{"formula": "lautite (CuAsS)", "sg": "Pnma", "xc": "r²SCAN", "As quadrupolar coupling constant CQ (absolute value) [MHz]": 128, "highest-frequency As NQR line [MHz]": 67.4, "electric field gradient Vzz at S [×10²¹ V/m²]": 15.7, "electric field gradient asymmetry η at the sulfur nucleus": 0.06, "S quadrupolar coupling constant CQ (absolute value) [MHz]": 26.4, "highest-frequency S NQR line [MHz]": 13.2}
{"formula": "Al2CoLa3O9", "sg": "P-3m1", "xc": "r2SCAN+U", "second-order elastic constant C11 [GPa]": 407, "second-order elastic constant C12 [GPa]": 122, "second-order elastic constant C13 [GPa]": 113, "second-order elastic constant C33 [GPa]": 416, "second-order elastic constant C44 [GPa]": 135, "second-order elastic constant C14 [GPa]": 11.5}
{"formula": "ScZr2", "sg": "Cmcm", "xc": "r²SCAN", "average Bader volume per Sc atom [Å³]": 14.2, "average Bader volume per Zr atom [Å³]": 28.4}
{"formula": "Ag5BiMg6", "sg": "Immm", "xc": "r²SCAN", "calculated Eg (with SOC) [eV]": 0.00}
{"formula": "Al4AuLa2Pt3", "sg": "P-4m2", "xc": "r²SCAN", "remark": "metallic, and in good metals electrons carry most of the heat", "Pugh's ratio B/G": 5.20, "longitudinal speed of sound [km/s]": 3.92, "transverse speed of sound [km/s]": 1.53, "mean acoustic wave velocity [km/s]": 1.74, "Debye temperature (ΘD) [K]": 191, "minimum lattice thermal conductivity [W/(m·K)]": 0.53}
{"formula": "Ru3V", "sg": "P6_3/mmc", "xc": "r²SCAN", "volume dependence of the magnetic moment, ∂ln m/∂ln V": 8.72, "hydrostatic bulk modulus [GPa]": 292}
{"formula": "F2O6PdS2", "sg": "P-3", "xc": "r2SCAN+rVV10", "spin splitting between the valence band edges [eV]": 0.64, "onset of opposite-spin states above the bottom of the conduction band [eV]": 3.09}
{"formula": "KO3RhSr", "sg": "C2/m", "xc": "r²SCAN", "Drude plasma frequency [eV]": 1.94, "Fermi-surface rms average of vF [×10⁵ m/s]": 2.92, "ρ·λ [×10⁻¹⁶ Ω m²]": 47.0, "minimum unscreened plasma frequency [eV]": 0.05, "plasma frequency along the direction where it is highest [eV]": 3.36, "resistivity–mean free path product along the best axis [×10⁻¹⁶ Ω m²]": 15.9}